compound; system; functional; remark; desorption energy of the gas-phase product [eV]
bare siloxane-reconstructed α-quartz SiO2(0001); "etch step (*O)2SiF2 + HF(g) + H2O(g) → (*O)SiF3 + *OH + H2O(g) (HF breaking the Si-O back bond, with H2O as the proton's relay; once the site has reacted with 2 HF), 1.44 nm² cell"; HSE06-D3(BJ)//r2SCAN+rVV10 with a CCSD(T) cluster correction; "not checked against measurements; a better way to the gas may need less"; 0.54